DFT results

At the SCAN level, AuKRb₂O (P4/mmm) shows a calculated bandgap energy of 0.32 eV.